Simulation summary

Hf₄Sb₂AsP, thin (112̄0)-oriented layer, ca. 8 Å thick
functional: vdW-DF3-opt2
WF: 4.4 eV

A15 Ti₃Pt, Ti-site Al (AlTi), 1-in-24 replacement
functional: r2SCAN+SOC
substitutional energy: -0.2 eV

CdHgZnS₃ (Pmm2), Zn-site Au (AuZn) (site 2 of 2), 1-in-4 replacement
functional: DFT-r2SCAN
substitutional energy: 2.8 eV

Mg₂Zn₄S₅Se (Cm), neutral S vacancy (VS) (site 1 of 5), periodic cell with 36 atoms
functional: DFT-HSE06
mean outward NN displacement Δr around the defect: -0.258 Å
displacement d_max of the most displaced host atom: 0.559 Å